Calculated properties

1. In5P4Sb in I-4m2, -2% uniaxial strain along [100]: GFN1-xTB (tight binding) elastic strain energy 2.147 meV/atom, uniaxial stress (tension positive) -1.248 GPa
2. InGa4Sb5 in R3m, +2% biaxial strain in the (0001) plane, other dimensions held: DFT-PBEsol elastic strain energy 7.898 meV/atom, avg. in-plane stress (+ = tension) 2.116 GPa
3. Ag11CuSn4 in Fmm2, -3% biaxial strain in the (010) plane: PET-OMAD-S (machine-learned potential) elastic strain energy 10.30 meV/atom, avg. in-plane stress (+ = tension) -2.934 GPa
4. Cs2MgH2F2 in I4/mmm, +3% uniaxial strain along [001], other dimensions held: DFT-PBEsol elastic strain energy 0.972 meV/atom, uniaxial stress (tension positive) 0.763 GPa
5. SbFeO3 in R3m, -1.5% uniaxial strain along [0001]: SevenNet-l3i5 (machine-learned potential) elastic strain energy 0.976 meV/atom, uniaxial stress (tension positive) -1.543 GPa
6. PtCu4Al2 in R3m, -0.8% uniaxial strain along [0001]: PET-OMAD-S (machine-learned potential) elastic strain energy 0.472 meV/atom, uniaxial stress (tension positive) -1.456 GPa
7. magnetite (iron(II,III) oxide) in Fd-3m, -1.2% biaxial strain in the (001) plane: SevenNet-0 (machine-learned potential) (remark: not the ground state) elastic strain energy 1.266 meV/atom, avg. in-plane stress (+ = tension) -1.526 GPa
8. AlF3 in Pm-3m, +0.75% biaxial strain in the (111) plane: MACE-MPA-0 (machine-learned potential) elastic strain energy 0.896 meV/atom, avg. in-plane stress (+ = tension) 1.574 GPa